DD-r²SCANH run on elpasolite Cs2KCrF6 finished: magnetic moment = 0.30 μB/atom
r²SCAN+rVV10 run on MnCoSe2 (P-4m2) (remark: doubtful: it relaxed to a cell whose proportions differ from the given one's by over 8%) finished: magnetic moment = 1.82 μB/atom
HSE06 run on CoPt2Cu3 (Pmmm), +1% biaxial strain in the (001) plane finished: magnetic moment = 0.44 μB/atom
r²SCAN+rVV10 run on FeWO4Cl (Pmmn), ferromagnetic alignment finished: magnetic moment = 0.71 μB/atom
r²SCAN+D3(BJ) run on HfVSe3Te (Pm), spins ferromagnetic finished: magnetic moment = 0.21 μB/atom
r²SCAN+D3(BJ) run on HfZrMoTiO8 (P222) finished: magnetic moment = 0.17 μB/atom
PBEsol run on SrCoPdO6 (P-31m), +2% uniaxial strain along [0001] (remark: doubtful: a missing or small moment may come from starting with too little spin, or none) finished: magnetic moment = 0.22 μB/atom
PBEsol run on Mo6Co7 (R-3m), +0.8% uniaxial strain along [0001] finished: magnetic moment = 0.14 μB/atom